We ran r²SCAN on La5Cr3Tc3O18 [Cm] and found that its mass per unit volume is 6.63 g cm⁻³, its E_compound − E_competing phases is 22 meV/atom and its cohesion energy is 6.26 eV atom⁻¹.
We ran PBE on Be15Sc2Zn2 [R-3m] and found that its net magnetization is 0.0 μB per atom.
We ran r²SCAN on AgCl5Cs2Pt [P4/mmm] and found that its net magnetization is 0.0 μB per atom.
When CaCs2SnTe4 [I-42m] is calculated with r²SCAN+rVV10, the mass per unit volume is 4.79 g cm⁻³, the E_compound − E_competing phases is 32 meV/atom and the cohesion energy is 3.27 eV atom⁻¹.
We ran r²SCAN on P6SiZr2 [P-62m] (spin-unpolarized) and found that its mass per unit volume is 4.29 g cm⁻³, its cohesion energy is 4.56 eV atom⁻¹ and its density of states at the Fermi level is 0.234 per eV per atom.
When TiMn4Cu2Sn [Amm2] is calculated with r²SCAN+rVV10, the net magnetization is 1.6 μB per atom.
When AlEu2O6Ta [Fm-3m] is calculated with r²SCAN, the mass per unit volume is 8.59 g cm⁻³, the E_compound − E_competing phases is -31 meV/atom and the cohesion energy is 6.63 eV atom⁻¹.
When Br3CaCs [Cmcm] is calculated with HSE06, the calculated Eg (direct) is 5.75 eV.
We ran PBE on B2 AuLu and found that its mass per unit volume is 13.99 g cm⁻³, its E_compound − E_competing phases is -79 meV/atom, its cohesion energy is 4.47 eV atom⁻¹ and its density of states at the Fermi level is 0.49 per eV per atom.
When Cl4SrZn [I41/a] is calculated with r²SCAN, the atomic volume is 25 A^3/atom.
We ran r²SCAN on Hf3O12Sc4 [R3] and found that its formation energy from the elements is -3.8 eV atom⁻¹.
When Br2Pt3S2 [Immm] is calculated with HSE06, the calculated Eg (direct) is 1.96 eV.
We ran r²SCAN+rVV10 on Cl6CsTa [C2/c] and found that its mass per unit volume is 3.88 g cm⁻³, its E_compound − E_competing phases is -90 meV/atom and its cohesion energy is 4.05 eV atom⁻¹.
We ran r²SCAN on O15Pb2W5 [P4/mbm] and found that its formation energy from the elements is -2.1 eV atom⁻¹.
We ran HSE06 on LuAgF4 [Pnma] and found that its calculated band gap is 4.3 eV.
We ran r²SCAN on Br2GdO4Re [I-4m2] and found that its formation energy from the elements is -2.2 eV atom⁻¹.